Simulation summary

r²SCAN+rVV10 run on ordered BeTe0.75S0.25 (space group I-42m, No. 121) finished: volumetric mass density = 4.65 g/cm³, decomposition energy (negative if stable) = 51 meV per atom, E_coh = 3.87 eV atom⁻¹
r²SCAN+rVV10 run on CuHg2GaTe4 (space group I-42m, No. 121) finished: net magnetization = 0.00 μB per atom